Simulation summary

r2SCAN gives Co5NiO8 (cobalt nickel oxide) (No. 216) a N(E) within ~0.4 eV of EF of 0.586 states/eV per atom, a degree of spin polarisation around EF of -46.04 % and a largest single-site spin moment (m_max) of 2.989 Bohr magnetons. r2SCAN gives Ni2CoTaO6 (nickel cobalt tantalum oxide) (No. 146) a volume per atom of 10.2 Å³/atom. PBEsol+D3 predicts that a free-standing 2D crystal of Bi2Te3 (bismuth telluride) has an ionization potential of 5.30 eV. r2SCAN gives Cs2FeBrF6 (No. 139) (ISPIN = 1) a cell length a of 6.924 Å, a lattice parameter c of 7.911 Å, a crystal density of 4.514 g/cm3 and a mean nearest-neighbour distance of 2.150 Å. HSE06 predicts that Ca2SiS4 (No. 11) (using the Sr2SiS4 cell parameters) has an electron effective mass of 0.86 m_0. LDA predicts that Co6Pd2SiGe3 (No. 156) (remark: doubtful: it includes the strain energy of another functional's geometry) has a ΔHf of -0.28 eV/atom. LDA predicts that H3PO4 (Cm) (at 2 GPa) (remark: doubtful: it relaxed to a cell whose proportions differ from the given one's by over 8%) has an electron effective mass of 0.48 m_0. rev-vdW-DF2 gives P (No. 136) a crystal density of 2.885 g/cm3, a mean nearest-neighbour distance of 2.089 Å, a cell length a of 3.526 Å, a lattice parameter c of 5.736 Å and an average distance from the P site to its first coordination shell of 2.089 Å. Measurements on P (P4 molecular solid) find a density of 1.82 g/cm³ (298 K). PET-OMAD-S (machine-learned potential) predicts that the La-Pd-Ga compound LaPdGa (No. 187) (remark: doubtful: it relaxed to a cell whose proportions differ from the given one's by over 8%) has a compression modulus of 74 GPa. r2SCAN gives CaLa5S8 (calcium lanthanum sulfide) (No. 82) a compression modulus of 72 GPa. PBEsol gives Cd2HgZnS4 (cadmium mercury zinc sulfide) (No. 1) an electron effective mass of 0.10 m_0. rev-vdW-DF2 gives HfSnSe2Te2 (No. 12) a N(E) within ~0.2 eV of EF of 0.446 states/eV per atom. PBEsol gives Al4InGaP4As2 (No. 8) a computed bandgap energy of 1.36 eV. r2SCAN gives RbKGeF6 (P312) a volume per atom of 18.9 Å³/atom. r2SCAN+D3(BJ) predicts that alpha-As2Te3 (C2/m) (-2.4% biaxial strain in the (100) plane, other dimensions held) has a strain energy of 10.76 meV atom⁻¹ and a ⟨σ∥⟩ (tension positive) of -2.593 GPa. rVV10 gives VZr3Se5Te3 (No. 156) (using the VPt3Se5Te3 cell parameters) a N(E) within ~0.4 eV of EF of 0.456 states/eV per atom, a degree of spin polarisation around EF of 39.58 % and a largest single-site spin moment (m_max) of 1.525 Bohr magnetons.